Simulation summary

[RPBE//rev-vdW-DF2] the reaction SiHCl2* → SiCl2* + H* on Mo/Si-terminated tetragonal MoSi2(110) (remark: not checked against measurements): reaction energy for separately adsorbed reactants and products = -0.12 eV
[optB88-vdW//rev-vdW-DF2] dissociation of adsorbed SiHF2 into adsorbed SiHF and adsorbed F on the Si-terminated (021) surface of ZrSi2 (c < a < b setting) (remark: not checked against measurements): reaction energy for separately adsorbed reactants and products = 0.04 eV
[ωB97M-V//r2SCAN+rVV10] AlN(0001) with H background coverage around the reaction site, reaction OH* + H* → H2O(g) (recombinative desorption) at two neighbouring top atoms (Al-OH and Al-H), three out of four top-layer atoms carry H, 1.00 nm² simulation cell (remark: not checked against measurements): E_rxn to fully separated products = 4.32 eV, pre-desorption reaction energy (to adsorbed products) = 2.54 eV, E_des of the gaseous product = 1.77 eV
[HSE06-D3(BJ)//r2SCAN+rVV10 with a ωB97M-V cluster correction] SiO2 (amorphous, OH surface density 4.1/nm²), etch step (*O)SiF3 + HCl(g) + NH3(g) → *OH + NH3(g) + SiClF3(g) (HCl breaking the last Si-O back bond, with NH3 as the proton's relay; once the site has reacted with 2 HF), reacting Si initially has nearest neighbors F at 1.56, 1.57 and 1.57 Å and O at 1.60 Å and loses its bond to the one at 1.60 Å, 1.45 nm² cell (remark: not checked against measurements; one patch of a glass that a learned potential made; one site of one small amorphous model; the product is barely a minimum; the surface is metastable, as it has a lower form): ΔE (separated reactants → adsorbed products) = -0.34 eV, E_des (both gaseous products together) = 0.71 eV
[rev-vdW-DF2//r2SCAN+rVV10] clean GaP(110) slab, etch step (*F)(*PH)GaF2 → the surface without it + GaF3(g) (GaF3 leaving; once the site has reacted with 3 HF), 1.25 nm² surface cell (remark: not checked against measurements): ΔE to the separated products = 1.87 eV, desorption energy (E_des) of the gas-phase product = 1.83 eV
[HSE06-D3(BJ)//r2SCAN+rVV10] hydroxylated anatase TiO2(001), with 4.7 terminal OH per nm², reaction O-H* + O-Ti(C5H5)(NMe2)2* → (O)2Ti(C5H5)(NMe2)* + HNMe2 (later ligand exchange; following O-H* + TiCp(NMe2)3 → O-Ti(C5H5)(NMe2)2* + HNMe2; the grafted Ti is bonded to one O of the surface), 1.28 nm² cell (remark: not checked against measurements): E_rxn to fully separated products = 0.08 eV, reaction energy to separated products at the most favorable site found = -0.05 eV, pre-desorption reaction energy (to adsorbed products) = 0.21 eV, E_des of the gaseous product = -0.13 eV
[HSE06-D3(BJ)//r2SCAN+rVV10] β-Si3N4(0001) with a mixed termination of 6.0 NH and 6.0 Cl per nm², etch step (*N)2(*NH)SiCl + HCl(g) → (*N)(*NH)SiCl2 + *NH (HCl breaking the Si-N back bond (to *N)), 1.50 nm² surface cell (remark: not checked against measurements; the product is barely a minimum): relative energy of the product (separated reactants = 0) = 2.52 eV
[rev-vdW-DF2] surface reaction Pt(cyclo[CH2CH2CHCHCH2CHCHCH])_ads → Pt_ads + cyclo[CH2CH2CHCHCH2CHCHCH]_ads on Pt(111) (remark: this method puts whole depositions too far uphill): reaction energy for separately adsorbed reactants and products = 0.52 eV
[RPBE//r2SCAN+rVV10] hydroxylated (0001) surface of α-Al2O3 with a bridging OH density of 15.3 nm⁻², reaction O-H* + (O)2AlEt* → (O)3Al* + C2H6 (later ligand exchange; following O-H* + AlEt3 → O-AlEt2* + C2H6 and then O-H* + O-AlEt2* → (O)2AlEt* + C2H6; the grafted Al is bonded to two O and one OH of the surface), 1.37 nm² surface cell (remark: not checked against measurements): E_rxn to fully separated products = -0.52 eV, pre-desorption reaction energy (to adsorbed products) = -0.40 eV, E_des of the gaseous product = -0.12 eV
[rev-vdW-DF2//r2SCAN+rVV10] Si(001)-2×1 topped by a layer of Ge and otherwise clean, reaction SbH* → Sb* + H* (decomposition of an adsorbed fragment; the group's H moves to a surface Ge atom that is bonded to its site) bridging neighbouring atoms of two dimers in one row (Ge and Ge), 2.36 nm² supercell (remark: not checked against measurements; a state with two lone dangling bonds may have a lower, spin-polarized form): energy of reaction = -0.30 eV
[optB88-vdW//rev-vdW-DF2] CH3C(CH3)NCCHN(a) → CH3C(CH2)NCCHN(a) + H(a) on CoSi2(110)-Co/Si (remark: not checked against measurements): reaction energy for separately adsorbed reactants and products = 0.42 eV
[r2SCAN+rVV10//rev-vdW-DF2] hydrogen abstraction from H2O* by acac*, yielding OH* and Hacac*, on Ir(100), Hacac: acetylacetone (enol), acac: acetylacetonate (remark: not checked against measurements): reaction energy for separately adsorbed reactants and products = -0.39 eV
[optB88-vdW//rev-vdW-DF2] the reaction NO* → N* + O* on Si/Ti-terminated C54-TiSi2(131) (axes a < b < c) (remark: not checked against measurements): reaction energy for separately adsorbed reactants and products = -3.24 eV
[RPBE//rev-vdW-DF2] the reaction H2* → 2 H* on Al/Sc-terminated Al3Sc(111) precovered with 8.6 Cl per nm², 1.16 nm² cell (remark: not checked against measurements): reaction energy for separately adsorbed reactants and products = -0.26 eV
[r2SCAN+rVV10//rev-vdW-DF2] reaction Al(N(CH3)2)(acac)* → Al(acac)* + N(CH3)2* on Al-terminated NiAl(100), acac: acetylacetonate (remark: this method puts whole depositions too far uphill): reaction energy for separately adsorbed reactants and products = 0.36 eV
[RPBE//rev-vdW-DF2] the reaction Al(dmap)(CH3)2* → Al(CH3)2* + dmap* on Al/Cu-terminated θ-CuAl2(101), dmap: 1-dimethylamino-2-propoxide (remark: this method puts whole depositions too far uphill): reaction energy for separately adsorbed reactants and products = 0.30 eV